First-principles data

Calculations on the bcc Mo(110) / AlNi-terminated Cmmm Ni5Al3(001) junction (listed bottom to top, 14:4 surface-cell match, strain ≤ 2.4%, close-packed rows parallel) with r²SCAN + Landauer transport (remark: this method missed its lab check on sharp joins of pure metals; an idealized interface; it has moments that may be an artifact) yield a specific resistance of 2.14 fΩ m², a mean electron reflection probability (incident from the lower Mo) of 74.5 %, a mean electron reflection probability (incident from the upper Ni5Al3) of 52.7 % and a Landauer conductance per area of 0.2968 ×10¹⁵ S/m².